Simulation summary

Within PBEsol on HSE06 geometries, a Ga vacancy (charge +3; 4.2 Å into the GaN from the interface at the N face (000-1) of GaN; nearest its centre are N at 0.7 Å, N at 1.6 Å and N at 1.7 Å) in a stack of Al2O3 on GaN(0001) (remark: atoms' shifts narrowly missed their lab check; one small model of the interface; the glass has partly ordered; atoms move off their sites) is found to have an initial-state N 1s binding-energy shift caused by the defect (one atom 0.7 Å from the defect's centre) of 4.27 eV, an initial-state N 1s binding-energy shift caused by the defect (one atom 1.6 Å from the defect's centre) of 2.52 eV, an initial-state N 1s binding-energy shift caused by the defect (one atom 1.7 Å from the defect's centre) of 2.32 eV, an initial-state N 1s binding-energy shift caused by the defect (one atom 2.1 Å from the defect's centre) of -0.61 eV, an initial-state Ga 2p binding-energy shift caused by the defect (one atom 3.1 Å from the defect's centre, the 3rd highest in value of 3 sorts there) of 0.23 eV and an initial-state Ga 2p binding-energy shift caused by the defect (one atom 3.1 Å from the defect's centre, the 2nd highest in value of 3 sorts there) of 1.01 eV.

An O_i-Ti_In pair in c-In2O3 (charge +1, on the In site with 6 O at 2.13 to 2.23 Å, atom: Ti with 7 O at 1.97 to 2.15 Å, part of the defect) was studied in HSE06 ΔSCF on r2SCAN geometries (remark: such values missed their lab check, which had only other elements), where its core-level Ti 2p binding-energy shift (relative to Ti on In's site at charge +1) equals -0.09 eV.

A Cl atom (bonded to Sn; Cl-Sn 2.33 Å; one of 3 alike) of intact adsorbed SnCl4 on α-cristobalite SiO2(101) with 2.4 OSiMe3 and 2.4 OH per nm² (coverage 0.61 per nm²) was studied in r2SCAN+rVV10 (remark: one of several forms of this termination), where its height above the adsorbate-free surface's top heavy atom equals -1.1 Å.

Within PBEsol ΔSCF on HSE06 geometries, an added Si atom (bonded to 4 O at 1.61 to 1.70 Å; 2.3 Å into the amorphous InGaZn4O7 from the interface) at Si on Zn's site with added H (charge +3; 3.7 Å into the amorphous InGaZn4O7 from the interface) in a stack of all-amorphous HfO2-on-InGaZn4O7 stack (remark: atoms' shifts narrowly missed their lab check; one small model of the interface; includes a wider rearrangement of the stack) is found to have a core-level Si 2p binding energy (from the valence band maximum of amorphous InGaZn4O7, calibrated to one measured line) of 101.32 eV.

The reaction In-O + H2S → In-SH + H-O of one molecule with one In-O bond in InGaZnO4 in the amorphous state (single 2.09 Å bond chosen for low ETS, 5 O around the attacked In, 1 Zn and 2 In around the leaving O, whose other bonds make 93° and 132° with this one) was studied in PBE0-D3(BJ) on r2SCAN+rVV10 geometries (remark: a learned potential made the glass; the molecule falls apart with next to no barrier), where its theoretical gap of the cell at Γ (in the product) equals 3.12 eV.

A Ga atom (bonded to 4 O; 3.31 Å from the defect) at an O vacancy holding one H (charge -1; as H on metal; the missing O was bonded to 2 Ga and 1 Zn; nearest metals Ga at 1.2 Å, Ga at 1.7 Å, Zn at 2.7 Å, Ga at 3.5 Å and Zn at 3.6 Å) in amorphous Ga-Zn oxide (Ga:Zn = 1:1) was studied in r2SCAN meta-GGA (remark: not checked against measurements; a learned potential made the glass; metals trap two of the electrons; without the cell's charged background, about 0.2 eV higher per unit of positive charge; with the core hole its sign may differ), where its initial-state Ga 1s binding-energy shift (relative to its element's mean in the defect-free film) equals -0.16 eV and its initial-state Ga 1s binding-energy shift (relative to the same atom without the defect) equals -0.06 eV.

Within DD-PBE0 on HSE06 geometries, Pt_i in 4H-SiC (4H polytype, charge +1, spin 1/2, about C1 symmetry, nucleus: Si with 3 C at 1.79 to 2.03 Å and 1 Pt at 2.14 Å, 2.95 Å from the atom with the most spin) is found to have a net spin on the atom (in its Voronoi cell) of 0.011 electrons.

wurtzite Al0.67Sc0.33N with Si on 8.33% of the cation sites and C on 8.33% of the anion sites (stress-free, one quasi-random Al28Sc16Si4C4N44 cell, lowest unconstrained path found for polarization reversal in 48 formula units) was studied in DFT-LDA (remark: not checked against measurements), where its switching barrier equals 63.2 meV per formula unit.

Rh(Me-amd)(CO) + H2S → RhH(Me-amd)(SH)(CO) (oxidative addition, gas phase) (Me-amd: N,N'-dimethylacetamidinate) was studied in ωB97X-D3(BJ), where its transition-state entropy at 298 K and 1 bar (relative to the separated reactants, singlet path, step 2 of 2) equals -162.2 J/(mol K) and its zero-point contribution to the transition-state enthalpy (relative to the separated reactants, singlet path, step 2 of 2) equals 3.2 kJ/mol.

Within r2SCAN on PBEsol geometries, an interstitial nitrogen atom at a ⟨100⟩-type edge dislocation in cubic Ta in No. 229 (b = ⟨100⟩, line direction ⟨011⟩, slip plane (011), defect spacing of 9.3 Å along the line) (remark: this method missed its lab check) is found to have a binding energy to the dislocation (positive if they attract) of 0.52 eV.

Within rev-vdW-DF2, the reaction Ni(iPr-dad)2(g) → Ni(s) + 8 C(s) + 2 N2(g) + 8 CH4(g) (iPr-dad: 1,4-diisopropyl-1,4-diazabutadiene) (remark: this method missed its lab check, putting depositions too far uphill) is found to have an electronic reaction energy of -4.50 eV, a reaction free energy with each gas at 1 bar (200 °C) of -11.27 eV, a reaction free energy with each gas at 1 bar (300 °C) of -12.51 eV and a reaction free energy with each gas at 1 bar (400 °C) of -13.73 eV.

Within TASK, O interstitial near the amorphous Al2O3/amorphous InGaZnO4 interface (on the a-Al2O3 side, 0.9 Å from interface 2, bonds: 2 O at charge +2, 3 Al at charge -2) (remark: one site in one model; not converged with the cell's size; the same calculation in HSE06 missed its lab check) is found to have an effective correlation energy U (charge -1) of -0.25 eV.

a zero-bias junction of FE ZrO2(001) (Pca2_1) with N-terminated VN(111) on both sides (single-domain slab with 8 cation planes, rock-salt-structured VN strained to match it, abrupt contacts, P = 0 for cubic fluorite) was studied in RPBE on r2SCAN+rVV10 geometries (remark: not checked against measurements; the electrode is strained by up to 5.0%; an electrode reconstructed), where its out-of-plane electric field in the film (negative if it opposes the polarization) equals 4.8 MV/cm.

A N_O-F_O pair in ferroelectric orthorhombic HfO2 (charge -1, spin 1/2, on the O site with 3 Hf at a mean 2.10 Å and the O site with 4 Hf at a mean 2.18 Å, about C1 symmetry, nucleus: O with 4 Hf at 2.11 to 2.21 Å, 2.14 Å from the atom with the most spin) was studied in HSE06 hybrid DFT (remark: this charge is never the stable one; the electron may be partly the host's own), where its isotropic ¹⁷O hyperfine coupling a equals -9.73 MHz, its axial ¹⁷O hyperfine coupling b (A∥ = a + 2b) equals -7.34 MHz, its quadrupole coupling eQVzz/h of ¹⁷O equals 0.89 MHz, its field-gradient asymmetry η equals 0.83, its net spin on the atom (in its Voronoi cell) equals 0.096 electrons and its net s spin on the atom (in its PAW sphere) equals 0.001 electrons.

Within RPBE on r2SCAN geometries, Ti diffusing by the vacancy mechanism in orthorhombic ZrSi2 in No. 63 (on Zr's site, paired with a Zr vacancy, axes c < a < b) (remark: not checked against measurements) is found to have a solute-vacancy binding energy (positive if they attract) of 0.13 eV.

Zn on Hf's site near the interface of amorphous HfO2 on amorphous In3GaZn2O8 (2.0 Å into the amorphous HfO2 from interface 1, at a site bonded to 8 O) was studied in HSE06 hybrid DFT (remark: one site in one model; a metastable level; includes a wider rearrangement of the stack; not converged with the cell's size; this method missed its lab check), where its transition level above valence band of amorphous In3GaZn2O8 (-1/-2) equals 1.31 eV, its transition level below conduction band of amorphous In3GaZn2O8 (-1/-2) equals 0.95 eV, its transition level above valence band of amorphous HfO2 (-1/-2) equals 1.75 eV and its transition level below conduction band of amorphous HfO2 (-1/-2) equals 3.81 eV.

Within LDA on r2SCAN+rVV10 geometries, a ferroelectric o-phase (Pca21) HfO2 (111) layer between two grounded Ru (0001) contacts (6 cation planes thick, hcp Ru strained to fit the film, abrupt single-domain model, polarization counted from cubic fluorite, with 1/2 O removed and 1/2 F added for each outermost cation at its top interface, at the top electrode) (remark: the same calculation in r2SCAN+rVV10 missed its lab check; includes any change in the interface's bonding) is found to have a change in the electron barrier on polarization switching (pointing away from the electrode minus toward it) of -0.31 eV.

an excess Zr atom in non-crystalline Ti35Al15N50 (optimized from starting points in the largest free-volume pockets, avg. over sites) was studied in RPBE on r2SCAN geometries (remark: not checked against measurements; a learned potential made the glass; an estimate, as the glass settled further at some sites; the glass settled further at some sites), where its solution energy (against bulk Zr) equals -0.98 eV.

a free-standing (001) film of 6 cation layers cut from monoclinic (P21/c) HfO2 (2×1 cell, bare, doped with 1 Mg for Hf and 1 O vacancy per 53 Å² cell, dopants in the second cation layer) was studied in LDA on r2SCAN+rVV10 geometries (remark: not checked against measurements), where its solution energy (taking up rock-salt MgO and giving off monoclinic HfO2) equals 1.078 eV per Mg and its change on doping in the vacuum-level step (face near the dopants minus far face) equals 0.47 eV.

An O atom (bonded to 2 In and 2 Ga; 2.97 Å from the defect) (the higher in coupling of 2 such) at interstitial H (charge -1; as a hydroxyl; nearest metals Zn at 2.7 Å, Ga at 2.7 Å, Ga at 2.9 Å, In at 2.9 Å and Ga at 3.2 Å) in amorphous indium gallium zinc oxide with an atomic ratio of In:Ga:Zn = 1:3:2 was studied in LAK on r2SCAN geometries (remark: such values missed their lab check; a learned potential made the glass; metals trap two of the electrons, and in HSE06 such forms are almost never as stable as charge +1), where its quadrupole coupling C_Q of ¹⁷O equals 1.35 MHz.

Within binary-encounter-Bethe (BEB) theory on G0W0 levels//ωB97X-D3(BJ), gaseous WO2Br2 (name: dibromodioxotungsten) (remark: not checked against measurements) is found to have a peak total electron-impact ionization cross section of 14.8 Å² and an electron energy at the peak of the ionization cross section of 76 eV.

gaseous Ru(CH3CH2O)Cp was studied in ωB97X-D3(BJ), where its dipole moment equals 1.27 D.

Within HSE06 on r2SCAN geometries, an In atom (neighbours O at 2.08, 2.16, 2.20 and 2.44 Å; nearest metal Ga at 3.06 Å; 2.11 Å from the defect) with the most spin in its sphere at an O vacancy holding one H (charge 0; as H on metal; the missing O was bonded to 1 In and 2 Ga; nearest metals Ga at 1.7 Å, In at 2.1 Å, Ga at 2.4 Å, In at 3.0 Å and Ga at 3.6 Å) in a-InGaO (In:Ga = 1:2) (remark: not checked against measurements; a learned potential made the glass; it may ionize in a larger cell; this method's Ga and In couplings were 30 to 70% too small in two measured radicals; the isotropic part lacks core polarization; this form is never the stable one in HSE06) is found to have an isotropic ¹¹⁵In hyperfine coupling of 6165 MHz, a principal ¹¹⁵In hyperfine value (smallest in size) of 6085 MHz, a principal ¹¹⁵In hyperfine value (middle in size) of 6091 MHz and a principal ¹¹⁵In hyperfine value (largest in size) of 6319 MHz.

Within r2SCAN+rVV10, the ligand transfer F* + Ga(NMe2)3 → NMe2* + GaF(NMe2)2, which hands NMe2 to a top Al atom (originally bonded to 2 O and 2 F) on fluorinated α-Al2O3(0001), with 10.2 F per nm² (1.37 nm² cell) (remark: the starting site has a lower form) is found to have a zero-point correction to the adsorption energy before reaction of 0.04 eV and a zero-point correction to the reaction energy (from the separated reactants to the separated products) of 0.00 eV.

A V_Ga-Te_As pair in cubic GaAs (total magnetic moment 1 μB for q = -1 and 0 μB for q = -2) was studied in r2SCAN meta-GGA (remark: depends on the cell's size; from an extrapolated curve; such barriers missed their lab check, and real ones can be far lower), where its classical capture barrier from the configuration-coordinate curves (hole capture at charge -2) equals 0.37 eV.

Within r2SCAN meta-GGA, an In atom (bonded to 7 O; to 6 O without the defect; 3.41 Å from the defect) at an O vacancy with two H 3.9 and 4.1 Å away (charge 0; as two H on metals; the missing O was bonded to 3 Ga; the metals nearest to the vacant site are Ga at 2.1 Å, Ga at 2.1 Å, Ga at 2.8 Å, Ga at 2.9 Å and Ga at 2.9 Å) in a-InGaO (In:Ga = 1:5) (remark: not checked against measurements; a learned potential made the glass; includes a lasting rearrangement of the glass; with the core hole its sign may differ) is found to have an initial-state In 1s binding-energy shift (relative to its element's mean in the defect-free film) of 0.53 eV and an initial-state In 1s binding-energy shift (relative to the same atom without the defect) of 0.09 eV.

a zero-bias junction of FE Hf0.5Zr0.5O2(001) (Pca2_1) with O-terminated RuO2(100) on both sides (8 cation planes thick, ordered alloy, rutile RuO2 strained to fit the film, abrupt single-domain model, polarization counted from cubic fluorite, with 1/2 O removed and 1/2 N added for each outermost cation at its top interface, at the bottom electrode) was studied in PBEsol with a finer k-mesh on r2SCAN+rVV10 geometries (remark: the same calculation in r2SCAN+rVV10 missed its lab check; an electrode reconstructed; sensitive to spin; includes any change in the interface's bonding), where its change in the electron barrier on polarization switching (pointing away from the electrode minus toward it) equals 1.68 eV.

the reaction SiH2(SiH3)-SiH3 + H2O (Si-Si cleavage, aqueous, Si cluster model) (4 additional explicit water molecules, pure water, direct pathway without an adduct) was studied in B3LYP-D4/C-PCM (remark: this method missed its lab check), where its Gibbs energy rise at 25 °C (between the two points that set ωB97M-V's barrier) equals 148.4 kJ/mol.

An O vacancy (charge 0; 2.2 Å into the amorphous SiO2 from the interface; nearest its centre are Si at 1.3 Å, Si at 1.4 Å and O at 2.3 Å) in a stack of SiO2 on Si0.75Ge0.25(001) strained to Si was studied in PBEsol on HSE06 geometries (remark: atoms' shifts narrowly missed their lab check; one small model of the interface; the alloy is an ordered stand-in), where its initial-state O 1s binding-energy shift caused by the defect (one atom 3.3 Å from the defect's centre) equals 0.04 eV, its initial-state O 1s binding-energy shift caused by the defect (one atom 3.5 Å from the defect's centre) equals 0.04 eV, its initial-state Si 2p binding-energy shift caused by the defect (mean over 2 atoms 3.7 Å from the defect's centre) equals 0.03 eV, its initial-state O 1s binding-energy shift caused by the defect (one atom 3.8 Å from the defect's centre) equals -0.01 eV, its initial-state Si 2p binding-energy shift caused by the defect (one atom 3.9 Å from the defect's centre, the lower in value of 2 sorts there) equals 0.01 eV and its initial-state Si 2p binding-energy shift caused by the defect (one atom 3.9 Å from the defect's centre, the higher in value of 2 sorts there) equals 0.16 eV.

the aqueous reaction H3PO4 + Zn(OH)(SeH)(H2O)2 → Zn(OH)(OP(O)(OH)2)(H2O)2 + SeH2 (undissociated solutes at 1 mol L⁻¹ in pure water, no explicit solvent molecules) was studied in DLPNO-CCSD(T)/CBS//B3LYP-D4 plus ωB97M-V/SMD solvation (remark: checked against only a few measurements), where its Gibbs energy of reaction at 25 °C equals -7.6 kJ/mol.

Within RPBE, the P–vacancy complex in cubic Co in No. 225 (ferromagnetic phase, 12 Co in the first shell of P, counting vacancy creation, P2 gas as the phosphorus source) (remark: not checked against measurements) is found to have a solution energy (without zero-point energy) of -1.10 eV and a solution energy (with zero-point energy) of -1.10 eV.

The reaction SiHCl* → Si* + HCl(g) (elimination from an adsorbed fragment; the group's Cl leaves with one of its own H atoms) bridging the two atoms of one dimer (Si and Si) on otherwise clean Si(001)-(2×1) surface (slab model with a 2.36 nm² lateral cell) was studied in RPBE//r2SCAN+rVV10 (remark: not checked against measurements; a structure isn't fully relaxed; the path was followed in a higher electronic state; the products lie above the transition state; the saddle covers only part of the step), where its activation barrier (largest rise from a minimum to a saddle) equals 0.84 eV.